Simulation summary

[DFT-HSE06] tetragonal Ti3Au (P4/mmm, #123), using the Ti3Cu cell parameters (remark: without LO-TO splitting): maximum zone-center phonon frequency (no LO-TO splitting) = 307 cm-1
[DFT-PBEsol] trigonal BaZnCu2P2 (P-3m1, #164): wavenumber of the lowest-lying optical phonon at the Brillouin zone centre (negative if imaginary) = 58.34 cm-1
[PET-OMat-S (machine-learned potential)] monoclinic Mg2AgZn2Hg (C2/m, #12), ε_biax = +2.25% in the (001) plane: cell volume per atom = 19.3 Å^3/atom
[DFT-r2SCAN] tetragonal NaMgTlF4 (I4mm, #107): wavenumber of the lowest-lying optical phonon at the Brillouin zone centre (negative if imaginary) = 32.71 cm-1, ⟨ε∞⟩ = 2.533, polarization-averaged long-wavelength refractive index = 1.591, birefringence n∥ − n⊥ relative to the optic axis = -0.070
[Stillinger-Weber (force field)] orthorhombic Hg3S2Te (Imm2, #44) (remark: without LO-TO splitting): maximum zone-center phonon frequency (no LO-TO splitting) = 343 cm-1
[DFT-PBEsol] orthorhombic Cs2TiSe3 (Cmcm, #63): cell volume per atom = 33.7 Å^3/atom
[DFT-r2SCAN] hexagonal HfGaAl (P-6m2, #187): crystal density = 8.890 g cm⁻³, average distance from each atom to its closest neighbor = 2.655 Å, lattice constant a = 4.334 Å, lattice parameter c = 3.160 Å, average of the 14 shortest interatomic distances from the Hf site = 2.988 Å
[r2SCAN+SOC] triclinic La3AuS6 (P-1, #2), ε_biax = -1.2% in the (001) plane: cell volume per atom = 25.8 Å^3/atom
[optPBE-vdW] Sr2HFCl2 (P-4m2) (remark: without LO-TO splitting): maximum zone-center phonon frequency (no LO-TO splitting) = 886 cm-1
[AM05] monoclinic Sn2Cd2Se3Te (Pm, #6): N(E) within ~0.2 eV of EF = 0.100 states/eV per atom
[DFT-PBEsol] tetragonal Nb2Ni (I4/mcm, #140): K0 = 208 GPa
[EAM (force field)] cubic trinickel aluminide (Fm-3m, #225) (remark: without LO-TO splitting): maximum zone-center phonon frequency (no LO-TO splitting) = 308 cm-1
[DFT-PBEsol] orthorhombic TiZr2N (Immm, #71): S-wave velocity of the polycrystalline material = 3.383 km s⁻¹, Debye temperature from elastic constants = 442.0 K
[DFT-PBEsol] Cd3ZnS4 (Amm2): cell volume per atom = 23.2 Å^3/atom
[PET-OMAD-S (machine-learned potential)] tetragonal Sr3ZnN2O (P4/mmm, #123): elastic stiffness constant C44 = 30.51 GPa, Hill-averaged Poisson ratio = 0.260, longitudinal wave speed cL in a polycrystal = 5.183 km s⁻¹, S-wave velocity of the polycrystalline material = 2.953 km s⁻¹, Debye temperature from elastic constants = 373.0 K
[DFT-r2SCAN] trigonal Zn4S3Se (P3m1, #156): wavenumber of the lowest-lying optical phonon at the Brillouin zone centre (negative if imaginary) = 49.52 cm-1, κl,avg (300 K) = 18.39 W/m·K, lattice thermal conductivity κ⊥ (normal to c) at 300 K = 19.75 W/m·K, lattice contribution to the c-axis thermal conductivity at 300 K = 15.69 W/m·K, isotropic average of the lattice thermal conductivity tensor at 300 K in the absence of isotopic disorder = 19.34 W/m·K
[rSCAN] tetragonal Ba2Sr2Zn (P4/mmm, #123) (remark: doubtful: it includes the strain energy of another functional's geometry): E_form = -0.02 eV per atom
[DFT-r2SCAN] hexagonal W5RuN6 (P-6m2, #187): N(E) within ~0.4 eV of EF = 0.534 states/eV per atom
[DFT-PBEsol] tetragonal Ti2FeCoAl8 (I4/mmm, #139): E_form = -0.33 eV per atom
[DFT-HSE06] Al2PSb (Pmc21): calculated minimum direct band gap = 1.474 eV
[PET-OMat-S (machine-learned potential)] cubic Hf3ZrCN3 (Pm-3m, #221), ε_biax = +1.6% in the (110) plane (remark: without LO-TO splitting): maximum zone-center phonon frequency (no LO-TO splitting) = 557 cm-1
[DD-RSH-CAM+SOC] trigonal Lu2O2Te (P-3m1, #164), ε_biax = -0.5% in the (10-10) plane: calculated minimum direct band gap = 1.172 eV
[DFT-r2SCAN] RbYSeTe (R3m): effective mass of electrons = 0.53 m_0
[DFT-r2SCAN] orthorhombic titanium orthosilicate (Cmmm, #65): crystal density = 4.261 g cm⁻³, average distance from each atom to its closest neighbor = 1.821 Å, lattice constant a = 6.221 Å, b lattice parameter = 6.290 Å, lattice parameter c = 2.788 Å, average of the 6 shortest interatomic distances from the Ti site = 1.941 Å